When Cu$_{3}$AgPt$_{2}$ (space group Pm, #6) is calculated with RPBE, the enthalpy of formation is -0.06 eV/atom.

We ran r2SCAN on LiNaSe$_{2}$ (space group P6$_{3}$/mmc, #194) and found that its enthalpy of formation is -0.97 eV/atom.

When stishovite (SiO$_{2}$) is calculated with PBEsol, the enthalpy of formation is -2.78 eV/atom. As measured, it has a formation enthalpy of -874.4 kJ/mol, or -3.0207 eV/atom (stishovite, 298 K).

We ran r²SCAN+D4 on 6H-SiC (space group P6$_{3}$mc, #186) (initial space group P63mc, form 1) (remark: doubtful: it includes the strain energy of another functional's geometry) and found that its enthalpy of formation is -0.38 eV/atom. In experiments on SiC (P63mc), the formation enthalpy is -65.2 kJ/mol (6H, 298 K).

When CrSnO$_{5}$ (space group Pm, #6) is calculated with RPBE (remark: doubtful: it includes the strain energy of another functional's geometry), the enthalpy of formation is -1.16 eV/atom.

When SrEu$_{2}$Cl$_{6}$ (space group P4$_{2}$/mnm, #136) is calculated with PBE+U, the enthalpy of formation is -2.87 eV/atom.

When four-layer hexagonal RuBaO$_{3}$ is calculated with PBEsol, the enthalpy of formation is -1.91 eV/atom.

When GaAsS2Se2 (space group P2/m) is calculated with PBE+D3(BJ), the enthalpy of formation is -0.19 eV/atom.

We ran SevenNet-l3i5 (machine-learned potential) on Ta3WC4 (space group C2/m) (C2/m order with 46% unlike pairs) and found that its enthalpy of formation is -0.41 eV/atom.

We ran PBE on LiSbSe$_{2}$ (space group Cm, #8) and found that its enthalpy of formation is -0.63 eV/atom.

We ran PBE+D3(BJ) on Mg5Ge3H (space group I4/mcm) and found that its enthalpy of formation is -0.18 eV/atom.

When MnMo (space group Pm$\bar{3}$m, #221) is calculated with PBEsol, the enthalpy of formation is 0.13 eV/atom.

When In$_{3}$P$_{2}$Sb (space group P3m1, #156) is calculated with PBE, the enthalpy of formation is -0.14 eV/atom.

We ran LDA on Li$_{8}$SiO$_{6}$ (space group P6$_{3}$cm, #185) and found that its enthalpy of formation is -2.44 eV/atom.

We ran PBE on CoHfSi$_{2}$ (space group Pmmm, #47) and found that its enthalpy of formation is -0.35 eV/atom.

We ran SevenNet-l3i5 (machine-learned potential) on PtW (space group R$\bar{3}$m, #166) and found that its enthalpy of formation is -0.08 eV/atom.

We ran rSCAN on Ga4Al3As7 (space group R3m) (remark: doubtful: it includes the strain energy of another functional's geometry) and found that its enthalpy of formation is -0.54 eV/atom.

When Cd$_{3}$AgPd$_{3}$Co (space group P4mm, #99) is calculated with PET-OMat-S (machine-learned potential), the enthalpy of formation is -0.03 eV/atom.

When Al$_{5}$Pt$_{3}$Co$_{2}$ (space group Cmmm, #65) is calculated with r2SCAN (remark: doubtful: it includes the strain energy of another functional's geometry), the enthalpy of formation is -0.81 eV/atom.

When AgNiCu2 (space group Cm) is calculated with PBE (remark: doubtful: it includes the strain energy of another functional's geometry), the enthalpy of formation is 0.15 eV/atom.

We ran PBE on TaZrSi$_{2}$ (space group Pmmn, #59) and found that its enthalpy of formation is -0.40 eV/atom.

When PbSi$_{3}$C$_{2}$Ge$_{2}$ (space group Cm, #8) is calculated with PET-MAD-S 1.6 (machine-learned potential), the enthalpy of formation is 0.34 eV/atom.

We ran PET-MAD-S 1.6 (machine-learned potential) on NaCl-type MoN and found that its enthalpy of formation is -0.11 eV/atom. Experiment gives MoN (phase not stated) a formation enthalpy of -17 kcal/mol.

When Hg$_{4}$Te$_{3}$Se (space group P$\bar{4}$3m, #215) is calculated with LDA, the enthalpy of formation is -0.15 eV/atom.

When PbSiCO (space group P3m1, #156) is calculated with rev-vdW-DF2, the enthalpy of formation is -0.47 eV/atom.

We ran LDA on RuNiCl$_{6}$ (space group C2, #5) (remark: doubtful: it includes the strain energy of another functional's geometry) and found that its enthalpy of formation is -0.76 eV/atom.

When Al$_{2}$Ti$_{4}$CN (space group P$\bar{3}$m1, #164) is calculated with MACE-MPA-0 (machine-learned potential), the enthalpy of formation is -0.97 eV/atom.

We ran MACE-MPA-0 (machine-learned potential) on ZnMgO$_{2}$ (space group Cmmm, #65) and found that its enthalpy of formation is -2.15 eV/atom.

When Sr$_{3}$PCl$_{3}$ (space group Pm$\bar{3}$m, #221) is calculated with PET-OMat-S (machine-learned potential), the enthalpy of formation is -2.16 eV/atom.

When PbSi$_{3}$Ge$_{4}$ (space group P$\bar{4}$m2, #115) is calculated with MACE-MPA-0 (machine-learned potential), the enthalpy of formation is 0.12 eV/atom.

When AlYO$_{3}$ (space group I4/mcm, #140) is calculated with SevenNet-0 (machine-learned potential), the enthalpy of formation is -3.30 eV/atom. Experiment gives AlYO3 (perovskite, Pnma) a formation enthalpy of -1813.4 kJ/mol, or -3.7589 eV/atom (298 K).

We ran PBEsol on SnC$_{2}$O$_{6}$ (space group C222, #21) and found that its enthalpy of formation is -0.92 eV/atom.